Computed values

PdSe2 [Pa-3], Nb substituting for Pd, 1 in 8
functional: HSEsol
DOS near E_F (about ±0.4 eV): 0.460 states/eV per atom

Cs2CoSiO4 [Cmc21], V substituting for Si, 1 in 4
functional: PBEsol+SOC
total spin magnetic moment of the cell: 10.99 μB
largest atomic spin magnetic moment: 2.437 μB
largest magnitude of the atomic orbital moment μ_L: 0.197 μB

Bi₂FeMgO₆ [R3]
functional: v2-sregTM
DOS near E_F (about ±0.4 eV): 0.378 states/eV per atom
spin polarization around the Fermi energy: 19.29 %
largest atomic spin magnetic moment: 3.244 μB

CrCsTe₂ [R3m], neutral Te-on-Cr antisite, periodic cell with 28 atoms
functional: r2SCAN
total spin magnetic moment of the cell: 19 μB
largest atomic spin magnetic moment: 3.433 μB